DFT results

HSE06 gives Zn₂HgPbS₄ (No. 160) a computed Eg (direct) of 1.832 eV.

HSE06 gives Cd3ZnSe3Te (Cm) (+1.5% uniaxial strain along [100], other dimensions held) a computed Eg (direct) of 1.250 eV, a ΔE vs. the undeformed cell of 1.545 meV/atom and a uniaxial normal stress (compression negative) of 1.129 GPa.

HSE06 predicts that CaSr₅O₆ (No. 12) has a computed Eg (direct) of 4.951 eV.

LDA gives GaNbO₄ (gallium orthoniobate) (No. 119) a computed Eg (direct) of 2.038 eV.

HSE03 predicts that ordered Ga₀.₄Al₀.₆As (No. 8) (-2.4% uniaxial strain along [100]) has a computed Eg (direct) of 1.901 eV, a ΔE vs. the undeformed cell of 5.563 meV/atom and a uniaxial normal stress (compression negative) of -3.224 GPa.

r²SCAN+D3(BJ)-ATM predicts that Sc₃YO₈ (No. 8) has a computed Eg (direct) of 4.157 eV.

MN12-SX gives CdCN₂ (cadmium carbodiimide) (No. 166) (+1% biaxial strain in the (0001) plane) a computed Eg (direct) of 3.235 eV.

HSE06 predicts that GaIn₂P₃ (No. 156) (-2.25% biaxial strain in the (0001) plane) has a computed Eg (direct) of 1.510 eV.

HSE06+D3 predicts that ZrHf₂SSe₅ (No. 8) has a computed Eg (direct) of 2.023 eV.

LDA gives Li2TaBiO6 (R3) a computed Eg (direct) of 1.474 eV.

HSE06+D3(BJ) predicts that Ti₃SeS₅ (No. 146) has a computed Eg (direct) of 0.936 eV.

HSE06 predicts that CaKAs (No. 129) (on the lattice of KCaP) has a computed Eg (direct) of 2.548 eV.

DD-r²SCANH gives Sr2ZnO2I2 (C2/m) a computed Eg (direct) of 5.649 eV.

evGW0@r²SCAN gives Fe₂SrS₄ (No. 87) a computed Eg (direct) of 3.708 eV.

PBEsol predicts that ZnAl6SiN8 (P-42m) (on the lattice of ZnGa6SiN8) has a computed Eg (direct) of 2.692 eV.

HSE06 gives ordered Ba₁.₅Sr₀.₅ZnAsSb (No. 6) a computed Eg (direct) of 1.014 eV.